First-principles data

A Ga atom (bonded to 4 O at 1.83 to 1.88 Å) in Ga<sub>2</sub>O<sub>3</sub> (amorphous) (quenched sample no. 8, free of defects) was studied in HSE06 on r²SCAN geometries (remark: such values missed their lab check; a learned potential made the glass), where its ⁷¹Ga quadrupole coupling constant (C_Q) equals -13.9 MHz.
Within ωB97M-V//r²SCAN+rVV10, the reaction Zr* + 4 F* + 3 SiCl4(g) → Zr vacancy + ZrFCl3(g) + 3 SiFCl3(g) at a top Zr atom (originally bonded to 6 F; already out on the surface, 6.4 Å from its lattice site) on F-terminated m-ZrO<sub>2</sub>(-111) (18.0 F nm⁻²) (for a reconstructed variant of the surface, lateral cell area 1.33 nm²) (remark: r2SCAN+rVV10 missed its lab check on which materials etch; the surface has many rebuilt forms, and lower ones may exist; the surface is metastable, as it has a lower form) is found to have an overall reaction energy, normalised to the number of atoms removed of 1.63 eV.